DFT results

[optB88-vdW//rev-vdW-DF2] CH3CHCH* → CH3CCH* + H* on Ru(10-11) (remark: the same calculation in rev-vdW-DF2 missed its lab check): activation energy (E_a) relative to the adsorbed reactant state = 0.23 eV
[RPBE//rev-vdW-DF2] the reaction SiClF2* → SiClF* + F* on Si/Ti-terminated C54-TiSi2(131) (axes a < b < c): activation energy (E_a) relative to the adsorbed reactant state = 0.40 eV
[rev-vdW-DF2] MoO2I2(ads) → MoO2I(ads) + I(ads) on Si-terminated tetragonal MoSi2(112) (remark: this method missed its lab check; the surface itself rearranges; the barrier may be too low, as DFT didn't follow the whole path): activation energy (E_a) relative to the adsorbed reactant state = 0.06 eV
[r²SCAN+rVV10//rev-vdW-DF2] CH2C(CH)OH* → CH2C(CH)O* + H* on Ni(111) (remark: the same calculation in rev-vdW-DF2 missed its lab check): activation energy (E_a) relative to the adsorbed reactant state = 0.95 eV
[r²SCAN+rVV10//rev-vdW-DF2] dissociation step Mo(NH)(CO)3(ad) → Mo(NH)(CO)2(ad) + CO(ad) on β-Mo2N(001) with mixed Mo/N termination (remark: the same calculation in rev-vdW-DF2 missed its lab check; only an estimate, as no saddle converged): activation energy (E_a) relative to the adsorbed reactant state = 0.43 eV
[r²SCAN+rVV10//rev-vdW-DF2] surface reaction CoH(PF2)_ads → Co(PF2)_ads + H_ads on CoAl(110), Al/Co termination (remark: the same calculation in rev-vdW-DF2 missed its lab check; the energy of spin polarization is rev-vdW-DF2's; may be too high, as its change with spin is borrowed; the slab's lower magnetic state isn't used): activation energy (E_a) relative to the adsorbed reactant state = 0.10 eV
[rev-vdW-DF2] CH2NH* → CH2N* + H* on Cu(111) (remark: this method missed its lab check): activation energy (E_a) relative to the adsorbed reactant state = 1.31 eV, apparent activation barrier, referenced to the gas-phase reactant = 0.57 eV
[r²SCAN+rVV10//rev-vdW-DF2] reaction CN* → C* + N* on Ni-terminated δ-Ni2Si(100) (axes b < a < c) (remark: the same calculation in rev-vdW-DF2 missed its lab check; the surface itself rearranges; a much lower path may exist): activation energy (E_a) relative to the adsorbed reactant state = 2.89 eV
[RPBE//rev-vdW-DF2] CF4* → CF3* + F* on Ir(211) (remark: the barrier may be too low, as DFT didn't follow the whole path): activation energy (E_a) relative to the adsorbed reactant state = 1.64 eV, apparent activation barrier, referenced to the gas-phase reactant = 1.73 eV
[RPBE//rev-vdW-DF2] SiF2* → SiF* + F* on Mo(321): activation energy (E_a) relative to the adsorbed reactant state = 0.13 eV, apparent activation barrier, referenced to the gas-phase reactant = -2.26 eV
[optB88-vdW//rev-vdW-DF2] CC(O)CHC(C)O(a) → CHC(C)O(a) + CCO(a) on oxygen-precovered rhodium (211) at 5.6 O nm⁻², 1.07 nm² cell (remark: the same calculation in rev-vdW-DF2 missed its lab check on clean surfaces' barriers; the layer rearranges into a higher form than its reference, and a lower one may exist; the search may have missed a lower arrangement of the layer): activation energy (E_a) relative to the adsorbed reactant state = 0.87 eV, reverse barrier referenced to the products adsorbed separately = 1.09 eV, change in apparent activation energy relative to the clean surface, both measured from the gas phase = 1.11 eV
[RPBE//rev-vdW-DF2] SiH3SiH2* → SiH3* + SiH2* on Ru/Si-terminated RuSi(110) with the CsCl structure (remark: a bond is so stretched that an adsorbate may be little more than its pieces): activation energy (E_a) relative to the adsorbed reactant state = 0.90 eV
[optB88-vdW//rev-vdW-DF2] CH3CCHCCH3(ads) → CH3CCH(ads) + CH3C(ads) on mixed-terminated (Al/Ni) NiAl(110) (remark: the same calculation in rev-vdW-DF2 missed its lab check): activation energy (E_a) relative to the adsorbed reactant state = 0.88 eV
[RPBE//rev-vdW-DF2] reaction CHNH2(a) → CHNH(a) + H(a) on Al-terminated γ-TiAl(110): activation energy (E_a) relative to the adsorbed reactant state = 1.01 eV
[optB88-vdW//rev-vdW-DF2] the reaction CCCH2CHO* → CH2CHO* + C2* on W(110) (remark: the same calculation in rev-vdW-DF2 missed its lab check): activation energy (E_a) relative to the adsorbed reactant state = 0.69 eV
[optB88-vdW//rev-vdW-DF2] the reaction SiH2Cl* → SiH2* + Cl* on Si-terminated IrSi(011) (axes b < a < c) (remark: the same calculation in rev-vdW-DF2 missed its lab check): activation energy (E_a) relative to the adsorbed reactant state = 0.11 eV